Simulation summary

clean (10$\bar{1}$0) face of InN, reaction AlCl3(g) → AlCl2* + Cl* (dissociative adsorption; AlCl2 goes to the N atom and Cl to the In atom) at two bonded surface atoms (bare In and bare N), 1.61 nm² cell / r2SCAN+rVV10 / d(Al-N) of the new bond, product 1.90 Å / d(Cl-In) of the new bond, product 2.56 Å
(0001) surface of β-Si$_{3}$N$_{4}$ covered with NH$_{2}$ (6.0 nm⁻²) and NH (6.0 nm⁻²), reaction Al-N-H* + AlCl3 → Al-N-AlCl2* + HCl (next cycle's ligand exchange; following N-H* + AlMe3 → N-AlMe2* + CH4 and then N-AlMe2* + NH3 → N-AlMe(NH2)* + CH4 and then N-AlMe(NH2)* + NH3 → N-Al(NH2)2* + CH4; the grafted Al is bonded to one N and two NH2 of the surface), 1.50 nm² cell / r2SCAN+rVV10 / d(Al–N) of the new bond in the product 1.79 Å